Calculated properties

Formula	Symmetry	System	Method	Remark	Result
the reaction CH3C(O)O* + O* → CH2C(O)O* + OH* on Ni(111)	-	-	optB88-vdW//rev-vdW-DF2	the same calculation in rev-vdW-DF2 missed its lab check; the barrier may be too low, as DFT didn't follow the whole path	activation barrier from reactants adsorbed at infinite separation 1.49 eV
near-interfacial H_i defect in an a-Al2O3/a-SiO2 stack	-	site in a-SiO2 at 0.3 Å from interface no. 2, bound to 1 O in the +1 state and to 1 Al in the -1 state	HSE06	one site in one model; a metastable level; the H stays a proton, with its electrons on the stack's own atoms; this method missed its lab check; includes rebonding	charge transition level above the a-Al2O3 VBM for 0 → +1, at the fixed geometry of the initial charge state 0.99 eV; ionic relaxation energy in charge state +1 after a vertical transition from charge state 0 4.25 eV; ΔQ (+1/0) 14.2 amu^½ Å
cubic TiN (titanium mononitride)	Fm-3m, No. 225	suspended (100)-oriented film, 2.96 nm in thickness,, 14-layer slab	r²SCAN	-	g(EF), electronic density of states per atom at the Fermi level 0.408 states/(eV atom)
amorphous SiO2 surface carrying 4.1 × 10¹⁴ OH/cm²	-	band of the symmetric N-C stretch of CH3 bonded to N (mixed with the rock of CH3 bonded to N; one mode per cell) at the reacting site before the step O-H* + O-SiMe2(NMe2)* → (O)2SiMe2* + HNMe2 (earlier: SiMe2(NMe2)2 binds at O-H and loses NMe2 as HNMe2), cell covering 1.5 square nanometres	rev-vdW-DF2	one small patch, and a learned potential made the glass	mean length of the bonds involved in the stretch 1.474 angstrom
the gas-phase reaction MoO2F2 + NH3 → MoO2F(NH2) + HF	-	-	transition-state theory on CCSD(T)//PBE0-D3(BJ)	not checked against measurements; the barrier from the reactants' complex may be much higher	common logarithm of the pseudo-unimolecular rate constant in s⁻¹ at 200 °C with the co-reactant at 100 Pa -1.4; common logarithm of the pseudo-unimolecular rate constant in s⁻¹ at 300 °C with the co-reactant at 100 Pa -0.7; common logarithm of the pseudo-unimolecular rate constant in s⁻¹ at 400 °C with the co-reactant at 100 Pa -0.2
wurtzite GaN with 8.33% Zn and 8.33% Hf on the cation sublattice	-	single-domain (0001) epitaxial film, -2% biaxial strain, alloy modeled by one Ga40Zn4Hf4N48 SQS	LDA	not checked against measurements	piezoelectric stress coefficient e33 0.82 C/m²; piezoelectric stress coefficient e31 -0.68 C/m²; piezoelectric stress coefficient e15 -0.41 C/m²; effective piezoelectric stress coefficient e31,f of a clamped film -0.94 C/m²
InGaZnO4 in the amorphous state	-	Ga atom (neighbours O at 1.81, 1.84, 1.86 and 1.91 Å; nearest metal Zn at 3.10 Å; 2.97 Å from the defect) at interstitial H (charge 0; as H on metal; nearest metals Zn at 1.6 Å, In at 2.0 Å, Zn at 2.5 Å, Zn at 2.7 Å and Ga at 3.0 Å)	HSE06 on r2SCAN geometries	a learned potential made the glass; the structure isn't a minimum in HSE06; this form is never the stable one in HSE06	s-orbital spin population in the atom's PAW sphere -0.001 electrons; p-orbital spin population in the atom's PAW sphere -0.002 electrons; d contribution to the atomic spin moment inside the PAW sphere 0.000 electrons
Ge(110) surface with all other sites capped by H	-	band of the bend of GeH bonded to three Ge (2 modes per cell) at the reacting site after the step SiH3* → SiH* + H2(g) (at two bonded surface atoms (Ge-SiH3 and Ge-H)), cell covering 1.4 square nanometres	r2SCAN+rVV10	not checked against measurements; this method's intensities are noisy on Si and Ge, and weak ones by twofold or more; the product may have lower forms	infrared intensity I⊥ (per cell, field perpendicular to the surface plane) 0.9 km/mol
amorphous indium-gallium oxide (1:1 In:Ga)	-	O atom (bonded to 3 In at 2.01 to 2.21 Å), pristine structure from quench run 4	HSE06 on r2SCAN geometries	such values missed their lab check; a learned potential made the glass	¹⁷O quadrupole coupling C_Q (eQV_zz/h) 6.13 MHz
gaseous [LiBr]2	-	name: lithium bromide dimer	ωB97M-V//ωB97X-D3(BJ)	-	Br 4p AO contribution to the ionized MO (vertical ionization) 100 %; hole-orbital RMS radius (vertical ionisation) 2.3 angstrom
the gas-phase ligand exchange MoO2Cl2 + Zn(C2H5)2 → MoO2(C2H5)Cl + Zn(C2H5)Cl	-	-	transition-state theory with Eckart tunneling on PBE0-D3(BJ)//ωB97X-D3(BJ)	not checked against measurements	log₁₀[k∞(100 °C)/(cm³ molec⁻¹ s⁻¹)] -16.4; log₁₀[k∞(200 °C)/(cm³ molec⁻¹ s⁻¹)] -16.3; log₁₀[k∞(300 °C)/(cm³ molec⁻¹ s⁻¹)] -16.2; log₁₀[k∞(400 °C)/(cm³ molec⁻¹ s⁻¹)] -16.1
a free-standing (001) film of 6 cation layers cut from tetragonal (P42/nmc) Hf0.5Zr0.5O2	-	indexed on a 3.6 × 3.6 × 5.2 Å cell, Hf and Zr in alternate planes, with 1 × (O replaced by 2 Cl) on each face per 26 Å² cell	r2SCAN+rVV10	not checked against measurements	relative energy of the parent bulk polymorph, referenced to bulk monoclinic P21/c 94.5 meV per cation
[Ru(C6H5O7)(OH)(H2O)2]- in aqueous media	-	octahedral, doublet, ligand bound by 1 alcohol O and 2 carboxyl O, protonated at carboxyl O; ligand, in any protonation state: citrate	ωB97M-V/SMD//B3LYP-D4 with 12 explicit outer waters	-	total outer-water charge (IAO) -0.20 e
dissociative ionization of gas-phase GeH2F2 by electron impact to give GeHF2⁺ + H + 2e⁻	-	-	CCSD(T)//ωB97X-D3(BJ)	not checked against measurements	reaction threshold energy from thermochemistry at 0 K 12.54 eV
R-stacked bilayer H-MoTe2 along the AbA BcB → AbA CaC sliding path	-	anion sites in capitals, lowest plane first, at a biaxial strain of +4%	LDA	the same calculation in r2SCAN+rVV10 missed its lab check	shear domain wall thickness in the FK model 2.45 nm
AlMeCl2 adsorbed on hydroxylated monoclinic ZrO2(-111), with 4.5 bridging OH per nm²	-	coverage 0.75 × 10¹⁴ cm⁻², molecular state	RPBE-D3//r2SCAN+rVV10	not checked against measurements; counts from the monomer, though the vapour can be largely dimers; a bond of the surface opens	adsorption energy, defined as E(adsorbate/surface) − E(surface) − E(free adsorbate) -2.68 eV